{"formula": "orthorhombic SnSbSe", "sg": "Pnna, orthorhombic", "xc": "rev-vdW-DF2", "m_e* [m_e]": 0.20}